First-principles data

Calculations on CdBeRb₂As₂ (P4̄m2) with PET-MAD-S 1.6 (machine-learned potential) yield a volume of 26.7 Å³/atom.

With vdW-DF, we obtain for In₃BP₄ (P4̄m2) (remark: doubtful) a mean electron effective mass of 0.27 m_e.

Calculations on In₄P₃Bi (P4̄3m) with LDA (remark: doubtful: it includes the strain energy of another functional's geometry) yield a formation energy of -0.07 eV/atom.

Calculations on Ge₃S₂Te (P3̄m1) with HSE06 yield a calculated band gap of 0.44 eV.

Calculations on AuSr₂P (R3m) with PBEsol (remark: without LO-TO splitting) yield a highest zone-center phonon frequency of 220 cm-1.

With r2SCAN, we obtain for SiGeO₄ (P1) a density of 3.509 g/cm³, a mean distance to the nearest neighbour of 1.652 Å, a lattice constant a of 4.901 Å, a lattice constant b of 7.392 Å, a lattice constant c of 7.434 Å and a mean distance from Si to its 4 nearest neighbours of 1.622 Å.

With mBJ, we obtain for CaMgSe₂ (R3m) a mean electron effective mass of 0.32 m_e.

Calculations on AlInZrHf (P4mm) with PBEsol yield a density of states within about 0.2 eV of the Fermi level of 0.723 states/eV per atom, a mean Fermi velocity of 3.977 10⁵ m/s, a shear modulus (Hill average) of 57.42 GPa, a Young's modulus (Hill average) of 146.6 GPa, an elastic constant C11 of 183.8 GPa and an elastic constant C12 of 73.91 GPa.

Calculations on Ga2Al2N3As (P3m1) with r2SCAN yield a density of states within about 0.2 eV of the Fermi level of 0.124 states/eV per atom.

With PET-OMAD-S (machine-learned potential), we obtain for Ag2LiRhH6 (Fm-3m) a Poisson's ratio (Hill average) of 0.407, a longitudinal speed of sound in a polycrystal of 3.918 km/s, a transverse speed of sound in a polycrystal of 1.554 km/s and an elastic Debye temperature of 259.4 K.

Calculations on BaClBr (R3̄m) with DD-RSH-CAM yield a calculated smallest direct gap of 8.011 eV.

With LAK, we obtain for AuScLaSi₂ (I4̄m2) (remark: doubtful: it includes the strain energy of another functional's geometry) a formation energy of -0.72 eV/atom.